Computed values

- crystalline Hf$_3$MoC$_4$ electrode on HfSiO$_4$, with 2 interfacial O atoms per nm²: DFT-r2SCAN (remark: a learned potential made the glass; this method failed its lab check) EWF 5.463 eV
- largely disordered Y electrode on Al$_2$O$_3$, with 4.5 interfacial O atoms per nm²: DFT-r2SCAN (remark: a learned potential made the glass; this method failed its lab check) EWF 3.253 eV
- crystalline Ti3ZrN4 on amorphous Al2O3 with 7 O/nm² between them: DFT-r2SCAN (remark: a learned potential made the glass; this method failed its lab check) EWF 5.304 eV
- crystalline Ti$_3$ZrC$_4$ electrode on HfO$_2$, with 7 interfacial O atoms per nm²: DFT-r2SCAN (remark: a learned potential made the glass; this method failed its lab check) EWF 3.777 eV